First-principles data

Σ3 (111)[1-10] symmetric tilt grain boundary in diamond-cubic Si | RPA (remark: not checked against measurements; a coarse k-mesh) | σGB (grain boundary energy): 0.028 J/m2
atomic I adsorbed on Si-terminated C54-TiSi2(111) precovered with 17.6 Ti per nm², 1.36 nm² cell | RPBE//rev-vdW-DF2 (remark: the same calculation in rev-vdW-DF2 missed its lab check on clean surfaces; the program warned about an electronic state) | adsorption energy E_ads (negative = bound): -3.56 eV | adsorption energy penalty vs. the clean surface (positive = weaker binding): -1.59 eV
amorphous SiO2 containing one OH for every six silicon atoms (simulated as Si36O75H6), reaction Si-OH + H2O → Si-OH + H2O of one molecule with one Si-OH bond, one site selected for low TS energy, d(Si–O) = 1.61 Å, ∠Si–O–H = 120°, attacked Si with 4 O neighbors, leaving O with 1 H and 1 Si | PBE0-D3(BJ) on r2SCAN+rVV10 geometries (remark: not checked against measurements; the glass is a bond-switching model) | pre-reactive complex energy relative to the separated reactants (free molecule and empty glass): -0.76 eV
cubic diamond (C), Nb_C, charge state -1, 2 unpaired electrons, free-carrier scattering neglected, defect concentration 1 × 10²⁰ cm⁻³ | HSE06 (partly with r2SCAN force constants) + T-matrix and Boltzmann transport (remark: the same calculation in r2SCAN missed its lab check on dopants that give free carriers; leaves out scattering by the defect's spin or reorientation; from a small supercell, whose images affect the defect strongly) | κ_lat(200 K): 694 W/m-K | κ_lat(400 K): 469 W/m-K | κ_lat(600 K): 423 W/m-K
second intermediate in the aqueous cleavage of the Ge-Ge bond of Ge(OH)3-GeH3 (a cluster model of germanium) by HF, 3 further explicit waters, etchant at 1 mol/L, associative path; at this point: with the bond broken and a new group on the center | ωB97M-V/SMD//B3LYP-D4 | IAO-derived charge of the germanium center: 1.86 e | charge of the departing Ge atom in the intrinsic atomic orbital basis: -0.32 e | Wiberg bond index of the newly formed Ge–F bond: 0.64
amorphous InGaZnO_x (In/Ga/Zn molar ratio 1/2/1), O atom (neighbours Ga at 1.88 Å (which has 4 O), Zn at 2.03 Å (4 O), Zn at 2.05 Å (4 O); 3.58 Å from the defect) at an O vacancy (charge +2; the missing O was bonded to 1 In and 2 Ga; nearest metals In at 1.8 Å, Ga at 2.1 Å, Ga at 2.9 Å, Zn at 3.2 Å and Ga at 3.3 Å), 1 eV broadening applied, energy calibrant: measured ZnO peak | LAK with a full core hole on r2SCAN geometries (remark: not checked against measurements; a learned potential made the glass) | σ_peak (O K-edge absorption, 1st of 3 peaks): 1.67 Mb | σ_peak (O K-edge, 2nd of 3 peaks): 0.66 Mb | O K-edge absorption cross section at the 3rd of 3 peaks: 0.46 Mb
*CH3C → *CH2C + *H over Rh(111) | rev-vdW-DF2 (remark: this method missed its lab check) | forward activation barrier from the adsorbed reactant: 0.87 eV
amorphous GaZnO_x (Ga/Zn = 1/2), O atom (bonded to 1 Ga and 3 Zn; 2.79 Å from the defect) at interstitial H (charge -1; as H on metal; nearest metals Zn at 1.6 Å, Zn at 1.8 Å, Ga at 2.8 Å, Ga at 2.9 Å and Ga at 3.1 Å) | LAK on r2SCAN geometries (remark: such values missed their lab check; a learned potential made the glass; usually not the lowest form at this charge) | NQCC C_Q for ¹⁷O: 2.14 MHz
N vacancy near the SiO2/Si3N4 interface, 3-coordinated site (all Si) in amorphous Si3N4, 6.2 Å away from interface 2 | HSE06 hybrid DFT (remark: one site in one model; a metastable level; the glass itself may hold the carrier; a nearby site is lower; a lower state of another sort isn't counted; this method missed its lab check) | ε(+2/+1) − E_VBM, a-Si3N4: 0.54 eV | (+2/+1) charge transition level below the CBM of amorphous Si3N4: 3.91 eV | ε(+2/+1) − E_VBM, a-SiO2: 2.88 eV | (+2/+1) charge transition level below the CBM of amorphous SiO2: 4.60 eV
tetragonal (P42/nmc) HfO2 with La on 6.25% of the cation sites, Gd on 6.25% of the cation sites and compensating vacancies on 3.12% of the O sites, stress-free, one quasi-random Hf28La2Gd2O62 cell | HSE06 hybrid DFT (remark: the same calculation in r2SCAN+rVV10 missed its lab check; the tetragonal cell is distorted, and is tetragonal only on average) | average low-frequency dielectric constant at constant strain: 39.8 | minimum principal value of the static relative permittivity tensor at fixed strain: 24.2 | middle eigenvalue of the static dielectric tensor at fixed strain: 40.8 | highest principal component of the static clamped-strain permittivity: 54.3
amorphous SiO2 surface bearing 4.1 OH groups per nm², bis(cyclopentadienyl)ruthenium adsorbed on a full inhibitor layer of acetic acid (bound by AcOH + OH* → C2H3O2* + H2O; 3.4 per nm²), lateral cell area 1.45 nm², under 10 Pa of gas | transition-state theory on HSE06-D3(BJ)//r2SCAN+rVV10 (remark: not checked against measurements; one patch of a glass that a learned potential made; the slab has a lower form; with estimated vibrations) | log10 of the fractional coverage of physisorbed or chemisorbed intact molecules in equilibrium with the gas at 250 °C, not counting reactions: -6.5
clean Mo(110), surface Mo atom (bonded to 10 Mo, and to C of the adsorbate; level with the adsorbate-free surface's top heavy atom; one of 2 alike) beside the adsorbed product of the step Et* → CH2=CH2* + H* (earlier: Et is adsorbed alone), coverage 0.89 × 10¹⁴ cm⁻² | r2SCAN ΔSCF on r2SCAN+rVV10 geometries (remark: the product may have lower forms) | Mo 3d5/2 BE (vs. EF, one-point calibration to experiment): 227.79 eV | Mo 3d5/2 CLS relative to the substrate component: -0.11 eV | initial-state contribution to the substrate-referenced molybdenum 3d5/2 binding-energy shift: 0.01 eV | final-state (screening) contribution to the Mo 3d5/2 binding energy shift from the substrate line: -0.12 eV
gaseous chlorodiethylaluminium (AlEt2Cl), C atom (bonded to 3 H and C; one of 2 alike), single molecule in vacuum | PBEsol ΔSCF on r2SCAN+rVV10 geometries (remark: its lab check passed, but lacked some of these elements) | C 1s CEBE (vs. vacuum, calibrated to one measured line): 290.56 eV | C 1s CLS relative to C coordinated to 4 H in an isolated CH4 molecule: -0.28 eV
the gas-phase reaction Sn(OEt)4 + H2O → Sn(OH)(OEt)3 + EtOH | CCSD(T)//PBE0-D3(BJ) (remark: not checked against measurements) | enthalpy of reaction at 298 K: 8.3 kJ mol⁻¹
dissociative ionization of gaseous SeS2 into SeS + S⁺ + 2 e⁻ by electron impact | CCSD(T)//ωB97X-D3(BJ) (remark: not checked against measurements) | 0 K thermochemical limit for the reaction: 12.57 eV
H segregated at the Σ7 (21-30)[0001] symmetric tilt grain boundary in hcp Ru, solute coverage of one atom per 0.61 nm² | r2SCAN meta-GGA (remark: this method missed its lab check) | E_seg,min (from a bulk Ru interstitial site, negative if bound): -0.31 eV
initially clean β-Si3N4(10-10) surface with 2 N replaced by 3 O at each of 4.5 sites per nm², reaction 2 N(surface) + 3/2 O2(g) → 3 O(surface) + N2(g), surface area of 1.32 nm² per cell | RPBE//r2SCAN+rVV10 (remark: not checked against measurements; a rebuilt layer, which a real surface needn't reach; the slab may be too thin) | average ΔE of reaction over the coverage range from zero to the present coverage: -11.36 eV
substitutional H on an O site (H_O) in amorphous InGaZnO4 quenched at 270 K/ps, 23 sampled electron trap sites, EF at the CBM | DD-PBE0 (remark: a learned potential made the glass; not checked against measurements) | site fraction with stable q = +1: 74 % | site fraction with stable q = -1: 26 %
cubic Sc2O3, F_i | HSE06 hybrid DFT | nearest-neighbour F–Sc distance, charge state -1: 2.16 Å
gas-phase reaction between MoO2I2 and N2H4 yielding the addition product MoO(NH2NH)(OH)I2 | ωB97X-D3(BJ) | product H-N distance for the bond that was broken: 4.10 Å | H–N Mayer bond order in the product (broken bond): 0.00 | newly formed Mo–N bond distance in the product: 1.96 Å | Mo-N Mayer BO (bond formed, product): 1.52 | newly formed H–O bond distance in the product: 0.96 Å | H-O Mayer BO (bond formed, product): 0.94
r-TiO2 (rutile phase), (100) film strained 50% of the way to the lattice of WO2, space group Pnnm, the ideal rutile cell's axes, single domain at 0 K and fixed strain | DFT-LDA (remark: the same calculation in r2SCAN+rVV10 missed its lab check; undoped rutile TiO2 comes out much too soft) | ΔD/(ε0 ΔE) normal to the film between E = ±1 MV/cm: 124 | P_ind normal to the film (E = 1 MV/cm): 10.93 μC cm⁻² | out-of-plane energy storage density at 1 MV/cm: 5.32 J/cm³
gas-phase abstraction Ru(PhEt)(chd) + OH → Ru(cyclo[C(CH2CH2)CHCHCHCHCH])(chd) + H2O, PhEt: ethylbenzene, chd: 1,3-cyclohexadiene | PBE0-D3(BJ)//ωB97X-D3(BJ) (remark: the same calculation in ωB97M-V missed its lab check on transition metals' reaction enthalpies) | ΔH_rxn at 298 K: -69.9 kJ mol⁻¹
an extra Cu atom in amorphous Ru50Ti50, relaxed from the largest voids, mean over sites | r2SCAN meta-GGA (remark: this method missed its lab check; a learned potential made the glass; some hops don't start from their lowest state; the glass settled further at some sites; single hops understate the barrier to diffusion) | activation energy of the lowest-barrier elementary jump: 0.91 eV
MgO (Fm-3m), F on O's site next to F on O's site, in its lowest form at each charge | DD-r2SCAN (remark: the pair may not be bound; not checked against measurements) | lowest principal value of the defect elastic dipole, q = +2, Fermi energy at the valence-band maximum (expansion positive): 5.2 eV | intermediate principal value of the elastic dipole tensor (positive = expansive) for charge state +2, Fermi level at the VBM: 5.7 eV | largest elastic dipole eigenvalue at charge +2, Fermi energy at the valence-band maximum (positive if the lattice expands): 6.1 eV
monoclinic HfO2 (P21/c), nearest-neighbor N_i–N_i pair, charge +1, spin 1/2, about C1 symmetry, nucleus: Hf with 7 O at 2.04 to 2.52 Å and 2 N at 2.12 to 2.64 Å, 2.12 Å from the atom with the most spin | PBEsol on HSE06 geometries (remark: this charge is never the stable one; the isotropic part lacks core polarization) | isotropic hyperfine coupling constant of ¹⁷⁷Hf: 35.8 MHz | ¹⁷⁷Hf anisotropic hyperfine parameter b (A∥ = a + 2b): 3.01 MHz
amorphous Al2O3 with 7.2 OH per nm², pentanenitrile adsorbed, 1.11 nm² cell | transition-state theory on rev-vdW-DF2//r2SCAN+rVV10 (remark: not checked against measurements; one patch of a glass that a learned potential made; the slab has a lower form) | activation energy of non-dissociative desorption at 250 °C (Arrhenius): 0.96 eV | log10 of the rate constant for non-dissociative desorption in s⁻¹ at 150 °C: 6.2 | log10 of the rate constant for non-dissociative desorption in s⁻¹ at 250 °C: 8.5 | log10 of the rate constant for non-dissociative desorption in s⁻¹ at 350 °C: 9.9 | log10 of the rate constant for non-dissociative desorption in s⁻¹ at 450 °C: 11.0
aqueous [BF2(OH)(H2O)], tetrahedral, singlet | ωB97M-V/SMD//B3LYP-D4 with 12 explicit outer waters | net intrinsic atomic orbital charge of the outer-sphere water molecules: 0.22 e
Ne + Rh system (two neutral atoms in free space), lowest state found, E(AB) − E(A) − E(B) | scalar-relativistic r2SCAN (remark: not checked against measurements) | pair interaction energy at an interatomic distance of 1.8 Å: 2.006 eV | pair interaction energy at an interatomic distance of 2 Å: 0.941 eV | pair interaction energy at an interatomic distance of 2.2 Å: 0.405 eV | pair interaction energy at an interatomic distance of 2.4 Å: 0.178 eV | pair interaction energy at an interatomic distance of 2.6 Å: 0.076 eV | pair interaction energy at an interatomic distance of 2.8 Å: 0.029 eV
amorphous Ta2O5 surface bearing 4.7 OH groups per nm², bis(ethylcyclopentadienyl)ruthenium adsorbed on a full inhibitor layer of ethanol (bound by EtOH + OH* → C2H5O* + H2O; 4.7 per nm²), less one molecule per cell,, A = 1.27 nm² per cell | transition-state theory on optB88-vdW//r2SCAN+rVV10 (remark: not checked against measurements; one patch of a glass that a learned potential made; the slab has a lower form; with estimated vibrations) | activation energy of non-dissociative desorption at 250 °C (Arrhenius): 0.95 eV | log10 of the rate constant for non-dissociative desorption in s⁻¹ at 150 °C: 6.9 | log10 of the rate constant for non-dissociative desorption in s⁻¹ at 250 °C: 9.1 | log10 of the rate constant for non-dissociative desorption in s⁻¹ at 350 °C: 10.6
HfO2 with the monoclinic P21/c structure, Mg acceptors on 6.25% of the cation sublattice, O-site vacancies (3.12%) providing charge compensation, no applied stress, one SQS realization with cell contents Hf30Mg2O62 | HSE06 hybrid DFT | average low-frequency dielectric constant at constant strain: 16.3 | minimum principal value of the static relative permittivity tensor at fixed strain: 14.3 | middle eigenvalue of the static dielectric tensor at fixed strain: 16.9 | highest principal component of the static clamped-strain permittivity: 17.8
single O atom inserted into amorphous Ti35Al15N50, in one cell, at the highest saddle of the easiest endless path, with nearby atoms Ti 1.80, Ti 1.94, N 2.41 Å away, without zero-point energy | r2SCAN meta-GGA (remark: not checked against measurements; for H in metallic glasses such barriers are mostly above the measured ones; a learned potential made the glass) | Ea per atom for permeation from triplet O2(g): -1.64 eV
O vacancy near the interface of HfO2 on SiO2 on Si(001), Si(001)/a-SiO2, lower interface (#4), 2.6 Å into the SiO2, bonded to 2 Si | HSE06 hybrid DFT (remark: one site in one model; one charge is only metastable; not converged with the cell's size; this method missed its lab check) | ε_vert(+2→+1) − EV(Si): 1.22 eV | Franck-Condon shift in the final state of the +2 → +1 charge transition: 1.76 eV | configuration coordinate displacement ΔQ for the +2/+1 transition: 3.6 amu^½ Å